r²SCAN predicts that interstitial He in Pd [Fm-3m] (another low site, He next to 3 Pd, 1.42 Å from the nearest ideal Pd site) (remark: run without spin, though r2SCAN would give the crystal moments) has a nearest He–Pd separation of 1.78 Å.